First-principles data

formula	space group	functional	remark	result	measured
cubic TiCo	Pm-3m	PBE	doubtful: the run may have ended in a false, metastable or unconverged electronic or spin state	N(E) within ~0.2 eV of E_F 1.410 states/eV per atom; ⟨v_F⟩ 3.135 10⁵ m/s; maximum site-projected spin moment 0.001 μ_B	-
fluorite-type CoSi2	Fm-3m	r2SCAN	-	lattice parameter a 5.314 Å; crystallographic density D_x 5.096 g/cm³; nearest-neighbor distance averaged over all atoms 2.301 Å; shortest center-to-vertex distance in the Co coordination polyhedron 2.301 Å; distance from Co to its farthest first-shell neighbor 2.301 Å	a = 5.35 Å (C1), density = 4.95 g/cm³ (cubic)